DFT results

Q: What does rVV10 give for the (101) surface of Mg3RhAg2 in P4/mmm (9.1 Å film) (remark: doubtful: it includes the strain energy of another functional's geometry)?
A: The specific surface energy is 1.32 J/m^2.

Q: What does HSE12 give for the (10-10) surface plane of MgSc2Hf in R-3m, no. 166 (4.6 Å slab) (remark: doubtful: it includes the strain energy of another functional's geometry)?
A: The specific surface energy is 1.43 J/m^2.

Q: What does PBEsol give for the (100) surface plane of MnNi2Cu in I4/mmm, no. 139 (3.6 Å slab)?
A: The specific surface energy is 2.38 J/m^2.

Task: estimate the PET-OMat-S (machine-learned potential) result for the (11-20) surface of YbZn2As2 in P-3m1 (6.2 Å film).
Answer: specific surface energy 0.63 J/m^2

Q: What does r2SCAN+SOC give for the (100) surface plane of SrScP in P4/nmm, no. 129 (10.4 Å slab)?
A: The specific surface energy is 0.85 J/m^2.

Q: What does PBEsol+SOC give for the (110) surface of TaRu2Fe in Fm-3m (6.5 Å film)?
A: The specific surface energy is 2.76 J/m^2.

Task: estimate the HSE06 result for the (010) surface of Y3Cu4Zn2 in C2/m (4.3 Å film) (remark: doubtful: it includes the strain energy of another functional's geometry).
Answer: specific surface energy 1.20 J/m^2

Q: What does HSE06 give for the (010) surface of Ir2Sn3 in C2/c (12.0 Å film) (remark: doubtful: it includes the strain energy of another functional's geometry)?
A: The specific surface energy is 1.13 J/m^2.

Q: What does LDA give for the (001) surface plane of BiGaSe3 in P21/m, no. 11 (20.0 Å slab) (remark: doubtful: it includes the strain energy of another functional's geometry)?
A: The specific surface energy is 0.51 J/m^2.

Task: estimate the r2SCAN result for the (110) surface of FeRhPd in P4/nmm (7.6 Å film) (remark: doubtful: it includes the strain energy of another functional's geometry).
Answer: specific surface energy 1.98 J/m^2

Q: What does rMS-RPBEl give for the (010) surface plane of LiVF4 in Cmmm, no. 65 (10.0 Å slab) (remark: doubtful: it includes the strain energy of another functional's geometry)?
A: The specific surface energy is -0.04 J/m^2.

Q: What does LDA give for the (11-20) surface plane of Po in R-3m, no. 166 (11.9 Å slab) (remark: doubtful)?
A: The specific surface energy is 0.49 J/m^2.

Task: estimate the r2SCAN+SOC result for the (100) surface plane of Nb2S in C2/m, no. 12 (20.4 Å slab) (remark: doubtful: it includes the strain energy of another functional's geometry).
Answer: specific surface energy 1.08 J/m^2

Task: estimate the r2SCAN+D3(BJ) result for the (010) surface of MgPd6Zn5 in Cmmm (18.4 Å film).
Answer: specific surface energy 1.94 J/m^2

Task: estimate the MS0 result for the (100) surface plane of orthorhombic perovskite YInO3 (11.6 Å slab) (remark: doubtful: it includes the strain energy of another functional's geometry).
Answer: specific surface energy 1.28 J/m^2

Task: estimate the r2SCAN result for the (11-20) surface plane of InGa4Bi in P6/mmm, no. 191 (4.7 Å slab) (remark: doubtful: it includes the strain energy of another functional's geometry).
Answer: specific surface energy 0.37 J/m^2